bare TiN(100) versus amorphous Si3N4 with 4.3 NH2 and 4.3 NH per nm², initial uptake of tricarbonyl(trimethylenemethane)ruthenium after the inhibitor bis(dimethylamino)dimethylsilane (100 Pa; a layer with a one-molecule gap in each cell wherever it stays), precursor at 10 Pa
functional: transition-state theory on r2SCAN+rVV10 (no better than guessing on published processes)
remark: this method missed its lab check on sticking probabilities; first steps on ideal surfaces, not a film's selectivity; one patch of a glass that a learned potential made; the limits are for a further step that takes 1 s or no time; the slab has a lower form; this approach missed its lab check on selectivity
lower limit of log10 of the uptake rate on TiN(100) over that on Si3N4 (350 °C): 2.3
upper limit of log10 of the uptake rate on TiN(100) over that on Si3N4 (350 °C): 12.1